First-principles data

Zn4GeSiO8 [I-4] by r²SCAN → electron effective mass 0.32 m_e
Ca4AsI5 [I4/mmm] by vdW-DF-C09 → electron effective mass 0.41 m_e
ordered W0.75Mo0.25S2 [Imm2], biaxially strained by -1% in the (010) plane by GFN1-xTB (tight binding) (remark: doubtful) → electron effective mass 1.12 m_e
LaYAl2O6 [R32], under uniaxial strain of +3.6% in the [11-20] direction, other dimensions fixed by GGA-PBEsol (remark: doubtful: two programs disagree under PBEsol) → electron effective mass 1.25 m_e
zincblende BP by LDA → electron effective mass 0.31 m_e; vs measured: electron mass = 0.67 m_e (zincblende, 300 K)
paraelectric SbSI, +2.4% uniaxial strain parallel to [010] by rev-vdW-DF2 → electron effective mass 0.33 m_e
TaSbO5 [P2/m] by GGA-PBE → electron effective mass 0.30 m_e
In2GaAlO6 [Cm], (001) plane strained biaxially by +3%, remaining dimensions unchanged by GGA-PBE → electron effective mass 0.20 m_e
InAlGaN3 [Cm] by LDA → electron effective mass 0.18 m_e
PtZrTiS6, sheet, biaxial in-plane strain ε = +3% by r²SCAN → electron effective mass 1.04 m_e
PbSi4C5 [I-4] by PBE+D3(BJ) → electron effective mass 0.35 m_e
rutile HfO2 [P42/mnm], +1.6% biaxial strain in the (001) plane by LDA → electron effective mass 0.70 m_e